Simulation summary

Compound; Symmetry; Case; Theory; Remark; Lowest principal value of the elastic dipole (positive if it expands the crystal) (charge -1, Fermi level at the valence band top) [eV]; Middle principal value of the elastic dipole (positive if it expands the crystal) (charge -1, Fermi level at the valence band top) [eV]; Highest principal value of the elastic dipole (positive if it expands the crystal) (charge -1, Fermi level at the valence band top) [eV]
beta-Ga2O3; C2/m, no. 12; N–S complex (N_O–S_O), most stable geometry for each charge state; DD-r2SCAN; not checked against measurements; 15.2; 17.0; 21.8